Calculated properties

The (10-11) surface of NiAs-type TiAs [P63/mmc] (ending in half a plane of Ti over As) was studied in DFT (r2SCAN), where its surface energy equals 1.5 J/m2.

grossite (CA2) was studied in r2SCAN with HSE06 band edges (remark: only lower bounds), where its p type limit above valence band equals 1.15 eV and its n type limit below conduction band equals -0.29 eV.